Computed values

- GeSiAs₂O (space group Cc), (010) surface plane, 9.5 Å film: PBEsol mean nearest-neighbor separation 1.988 Å, separation of the film's two opposite outermost atomic planes 6.151 Å, minimum distance between any two atoms 1.651 Å
- cubic Ag2O (space group Pn-3m), (111) surface, 5.4 Å film: revPBE electron affinity (EA) 4.57 eV